DFT results

Q: What does PBE give for an ultrathin sheet of aluminum vanadium telluride AlVTe$_{4}$?
A: The DOS within ~0.4 eV of E$_{F}$ is 0.545 states/eV per atom and the maximum local spin moment is 1.154 μ_B.

Task: estimate the PBE result for Pd$_{2}$Ni$_{3}$ intermetallic (space group C2/m) (collinear AFM, moments changing sign from one (010) plane to the next).
Answer: mean atomic volume 12.7 A^3/atom

Task: estimate the PET-OMAD-S+D3(BJ) (machine-learned potential) result for titanium(IV) oxide (space group P4$_{2}$/mnm) (lattice parameters set to SnO$_{2}$ values).
Answer: shear modulus (VRH average) 78.82 GPa, Young's modulus (Voigt–Reuss–Hill average) 186.8 GPa, elastic constant C$_{11}$ 145.3 GPa, elastic constant C$_{12}$ 39.90 GPa, elastic constant C$_{13}$ 83.53 GPa and elastic constant C$_{33}$ 245.8 GPa
Experiment gives unstrained TiO2 (phase not stated) a Young's modulus of 287 GPa (single crystal). Experiment gives unstrained TiO2 (rutile, P42/mnm) a shear modulus of 112.4 GPa (298 K, isotropic average).

Task: estimate the BLYP result for Ru2GeSi (space group P4/mmm) (at 8 GPa).
Answer: ⟨v$_{F}$⟩ 7.781 10⁵ m/s